Calculated properties

Compound; Space group; System; Method; Result
tetragonal PdMn₂V₃; P4/mmm, no. 123; -; HISS; theoretical bandgap energy 0.00 eV
infinite-layer CuCaO₂; -; +0.8% biaxial strain parallel to (110); MS-PBEl; cell volume per atom 12.3 A^3/atom